Computed values

ordered Hg0.5Zn0.5S in No. 115 by DFT (LDA) -> calculated widest gap near the Fermi level 0.422 eV, calculated gap between filled and empty levels 0.422 eV
Sn3CuNi3(0 1 0) surface in No. 8, t_film = 10.1 Å by MACE-MPA-0 (machine-learned potential) -> surface energy 0.93 J/m²
TiSiC2 in No. 115, neutral H_{i}, 32-atom supercell by DFT-PBEsol -> calculated widest gap near the Fermi level 0.574 eV, calculated gap between filled and empty levels 0.000 eV
MgSr5Ba3 in No. 44 by DFT-PBEsol -> energy of formation 0.02 eV per atom
InPd7Sb2As2 in No. 12 by r2SCAN+D3(BJ)-ATM -> density of states within about 0.4 eV of the Fermi level 0.328 states/eV per atom
UK2O4(0 0 1) surface in No. 139, t_film = 13.2 Å by DFT-r2SCAN -> ionization potential 4.17 eV
NbNa2F6 in No. 136 by r2SCAN+D3(BJ)-ATM -> density of states within about 0.4 eV of the Fermi level 0.859 states/eV per atom
B2 ZnZr, Cu_{Zn}, substituted fraction x = 1/16 by r2SCAN+D3(BJ)-ATM -> substitution energy 0.51 eV
InCuAgY(1 1 0) surface in No. 216, t_film = 7.1 Å by WC -> work function 3.53 eV
Al3Au4La2Si in No. 115, neutral Si_{Au} (site 1 of 3), 30-atom supercell by DFT-r2SCAN -> mean outward shift of the defect site's first shell of neighbours 0.039 Å, largest shift of a host atom 0.040 Å
Ga3AlN2As2 in Pm, neutral Al-on-As antisite (next to 4 Ga), 32-atom cell, from the pure elements by DFT-PBEsol -> defect formation energy -0.57 eV
Zn2Au10Sr in No. 2, neutral Zn_{i}, 26-atom supercell by r2SCAN+D3(BJ)-ATM+SOC -> density of states within about 0.4 eV of the Fermi level 0.282 states/eV per atom
CuYP(1 1 0) surface in No. 109, t_film = 5.5 Å by r2SCAN+SOC -> electron affinity 3.27 eV
Zn2LaBaSi2 in No. 164, Cd_{Zn}, substituted fraction x = 1/8 by WC -> density of states within about 0.4 eV of the Fermi level 0.514 states/eV per atom
Ta3B4 in No. 71, In_{Ta} (7-fold site), substituted fraction x = 1/15 by DFT-r2SCAN -> substitution energy 4.51 eV
SnTiSi2O8 in No. 47 by LDA+U (remark: doubtful: the cell and its end members may not have kept one structure) -> energy of mixing from TiSiO4 and SnSiO4 in the Pmmm structure 14.59 meV/atom
W2MgO6 in No. 31, S_{O} (site 1 of 4), substituted fraction x = 1/24 by vdW-DF-cx -> density of states within about 0.4 eV of the Fermi level 0.328 states/eV per atom
GaZnPdRu(1 1 0) surface in No. 216, t_film = 6.4 Å by DFT-r2SCAN -> surface energy 1.73 J/m²
TlAlMo2O8 in P-3m1, neutral Mo vacancy, 36-atom cell by HISS -> calculated widest gap near the Fermi level 3.562 eV, calculated gap between filled and empty levels 3.562 eV, net spin moment of the cell 6 μB, largest spin moment on one atom 1.953 μB
InGa4Bi, (11-20) film, about 7 Å thick, with Zn for the outermost Ga by DFT-r2SCAN (remark: doubtful) -> work function 4.16 eV
LiNbO3-type ZnGeO3 in No. 161 by RS-DDH -> calculated widest gap near the Fermi level 3.967 eV, calculated gap between filled and empty levels 3.967 eV
stannite SnCdCu2Te4 by PBE0-1/3 -> calculated gap between filled and empty levels 1.812 eV
ordered ZnSe0.5Te0.25S0.25 in No. 6 by Stillinger-Weber (force field) -> volume 23.6 Å³ per atom
Al3Ni3PtCo in No. 6, neutral V_{Al} (site 2 of 3), 24-atom cell, μi = μi(pure element) by DFT-PBEsol -> defect formation energy 3.17 eV